Q: What does SevenNet-l3i5+D3(BJ) (machine-learned potential) give for the (010) NaPSe3 surface (C2/m) (7.7 Å thin film)?
A: The surface energy is 0.28 J/m2.

Q: What does r²SCAN give for the (100) tricalcium dinitride surface (C2/m) (12.1 Å thin film)?
A: The surface energy is 0.93 J/m2.